DFT (r2SCAN) run on MgWPt2 (P4/mmm), neutral Pt-on-Mg antisite, 32-atom cell finished: avg. 1NN radial relaxation around the defect (+ outward, − inward) = -0.021 Å, maximum change in position of a host atom = 0.104 Å
DFT (LDA) run on ordered InP₀.₅Sb₀.₅ (Amm2, no. 38), (110) surface, 9.1 Å thick film finished: average DOS within approximately ±0.2 eV of the Fermi level = 0.291 states/eV per atom
DFT (r2SCAN) run on Pt3Cu2Al3 (P4mm) finished: theoretical electronic band gap = 0.0 eV
hybrid DFT (HSE06) run on La2Cr2CSi2 (I4/mmm), (100) surface, 9.9 Å film finished: work function φ = 3.0 eV
DFT-PBEsol run on GaMg₃ (P6̄m2, no. 187), neutral gallium vacancy, supercell of 48 atoms finished: average DOS within approximately ±0.4 eV of the Fermi level = 0.393 states/eV per atom
SG4 run on LaNiGe2 (Cmcm), (001) surface, 6.3 Å film (remark: doubtful: it includes the strain energy of another functional's geometry) finished: surface formation energy = 1.4 J/m2
DFT (LDA) run on Mg4Ag3Sn (R-3m), (11-20) surface, 9.5 Å film (remark: doubtful: it includes the strain energy of another functional's geometry) finished: surface formation energy = 1.0 J/m2
BEEF-vdW run on ordered In₀.₂₅Ga₀.₇₅As₀.₂₅Sb₀.₇₅ (Cm, no. 8), (010) surface, 13.8 Å thick film finished: work function φ = 4.4 eV
DFT (LDA) run on Cd4ZnS5, (010) film, about 10 Å thick ({110} on the underlying cubic axes), with Te for the outermost S finished: E_vac − E_VBM = 5.0 eV
HSEsol run on Fe2Pt3Ni3 (F222) finished: highest spin moment of any atom = 3.652 μ_B
hybrid DFT (HSE06) run on Ag₂Ca₄Sr (P2₁/m, no. 11), (001) surface, 8.2 Å thick film (remark: doubtful) finished: average DOS within approximately ±0.2 eV of the Fermi level = 0.515 states/eV per atom
hybrid DFT (HSE06) run on V2IrTe6 (C2/m), (010) surface, 5.9 Å film finished: theoretical electronic band gap = 0.0 eV